Computed values

[r2SCAN + dilute-defect thermodynamics] Ru2Si (Pnma), 0.2 at.% excess Si (remark: this method missed its lab check on diffusion in compounds): effective diffusion activation energy, Ru vacancy mechanism, c direction, 300 °C, including vacancy formation and migration = 2.88 eV, effective diffusion activation energy, Si vacancy mechanism, c direction, 300 °C, including vacancy formation and migration = 5.82 eV, Q_eff (Ru interstitial, ∥ c, 300 °C), formation plus migration = 4.92 eV